Computed values

[ωB97M-V//ωB97X-D3(BJ)] gaseous CF3SH, name: trifluoromethanethiol: S 3p contribution to the orbital from which the electron is removed in vertical ionisation = 93 %, F 2p contribution to the orbital from which the electron is removed in vertical ionisation = 5 %, RMS radius of the orbital vacated by vertical ionization = 1.3 Å